Simulation summary

## Ba2MnHfO6 (#225)
r2SCAN+U results
abs(CQ) for Mn: 0.247 MHz
Mn NQR frequency ν_NQR (highest line): 0.074 MHz
Vzz(Hf): 0.034 ×10²¹ V/m²
asymmetry parameter of the electric field gradient at Hf: 0.00
abs(CQ) for Hf: 2.75 MHz
Hf NQR frequency ν_NQR (highest line): 0.589 MHz